{"compound": "NbAgCs2Se4", "space_group": "Fddd, No. 70", "system": "Nb 3d level, reference: niobium, in space group 229", "method": "DFT (r2SCAN)", "core-electron binding energy (CEBE) measured from the VB top [eV]": 204.17, "BE shift [eV]": 1.87, "initial-state component of the XPS chemical shift [eV]": 0.90, "core-hole screening contribution to the binding energy shift [eV]": 0.97}
{"compound": "Al2Te2Se", "space_group": "Imm2, No. 44", "system": "T = 600 K", "method": "r2SCAN+rVV10", "lattice thermal conductivity κL of an individual 100 nm crystallite along the a axis [W/(m K)]": 3.1, "b-axis lattice thermal conductivity of a single 100 nm grain [W/(m K)]": 2.0, "lattice thermal conductivity κL of an individual 100 nm crystallite along the c axis [W/(m K)]": 1.4}
{"compound": "PbGaO(BO3)", "space_group": "Pnma", "system": "at 600 K", "method": "DFT (r2SCAN)", "cubic anharmonicity of the forces at classical thermal amplitudes as a percentage of the harmonic term": 19, "percentage of the inverse lifetime of heat-carrying phonons due to four-phonon collisions": 12, "percentage of lattice thermal conductivity from wave-like tunnelling": 25}
{"compound": "NbScMg2N4", "space_group": "P2/m, No. 10", "method": "HSE06+SOC", "intrinsic S at T = 600 K (DOS scattering model) [μV/K]": -751, "intrinsic S at T = 900 K (DOS scattering model) [μV/K]": -556}
{"compound": "AlCu2BiS4", "space_group": "I-42m, No. 121", "method": "DFT (r2SCAN)", "remark": "has imaginary modes", "lowest phonon frequency ω_min (imaginary shown as negative) [cm^-1]": -52, "maximum phonon wavenumber [cm^-1]": 471, "highest longitudinal-optic mode frequency at the Brillouin zone centre [cm^-1]": 439}
{"compound": "GaAl3Sb4", "space_group": "P-43m", "method": "r2SCAN+rVV10", "mean CLTE (1000 K) [ppm/°C]": 5.7, "mean CLTE (1300 K) [ppm/°C]": 5.7}
{"compound": "HfBa2Te2S2", "space_group": "I4/mmm, No. 139", "system": "T = 300 K", "method": "r2SCAN+rVV10", "κ-weighted median phonon group velocity for transport along the most conductive direction [km/s]": 1.7, "τ_median of heat carriers along the axis of largest κ [ps]": 10}
{"compound": "Bi2AgO3F", "space_group": "P21/m, No. 11", "method": "r2SCAN+rVV10", "maximum phonon wavenumber [cm^-1]": 586, "highest longitudinal-optic mode frequency at the Brillouin zone centre [cm^-1]": 586, "⟨ωph⟩ [cm^-1]": 227, "equivalent Debye temperature for the first phonon frequency moment [K]": 435, "width of the largest phonon bandgap [cm^-1]": 0, "energy of zero-point lattice vibrations [meV/atom]": 42.2}
{"compound": "KLaGeS4", "space_group": "P21", "method": "r2SCAN and r2SCAN+rVV10", "static dielectric constant κ": 10.4}
{"compound": "In2Ba4Te2Se5", "space_group": "P4/mbm, No. 127", "method": "r2SCAN+rVV10", "1D u_rms(Ba) at 298 K [Å]": 0.115, "1D u_rms(In) at 298 K [Å]": 0.113, "1D u_rms(Te) at 298 K [Å]": 0.121, "1D u_rms(Se) at 298 K [Å]": 0.116}
{"compound": "IrP3O9", "space_group": "P-1, No. 2", "system": "T = 600 K", "method": "DFT (r2SCAN)", "frequency at which the normalised accumulated lattice thermal conductivity for 100 nm crystallites reaches 50% [cm^-1]": 64, "frequency at which the normalised accumulated lattice thermal conductivity for 100 nm crystallites reaches 90% [cm^-1]": 353}
{"compound": "Zn2HgS3", "space_group": "Fdd2, No. 43", "method": "DFT (r2SCAN)", "remark": "signs depend on the cell's orientation", "r13 (ionic) [pm/V]": 3.36, "r23 (ionic) [pm/V]": -3.08, "r51 (ionic) [pm/V]": 2.06, "r42 (ionic) [pm/V]": -1.95, "r33 (ionic) [pm/V]": -0.12}